Simulation summary

| Formula | System | Functional | Remark | Isotropic ¹¹⁵In hyperfine coupling [MHz] | Principal ¹¹⁵In hyperfine value (smallest in size) [MHz] | Principal ¹¹⁵In hyperfine value (middle in size) [MHz] | Principal ¹¹⁵In hyperfine value (largest in size) [MHz] |
|---|---|---|---|---|---|---|---|
| a-InGaZnO₄ cooled at a rate of 270 × 10¹² K/s | In atom (neighbours O at 2.16, 2.23, 2.25, 2.32 and 2.34 Å; nearest metal Ga at 2.97 Å; 2.08 Å from the defect) with the most spin in its sphere at an O vacancy (charge +1; the missing O was bonded to 3 In and 1 Ga; nearest metals In at 2.1 Å, In at 2.3 Å, Ga at 2.7 Å, In at 2.8 Å and In at 3.6 Å) | r2SCAN | not checked against measurements; a learned potential made the glass; it may ionize in a larger cell; this method's Ga and In couplings were 30 to 70% too small in two measured radicals; the isotropic part lacks core polarization; this form is never the stable one in HSE06 | 5102 | 5028 | 5030 | 5247 |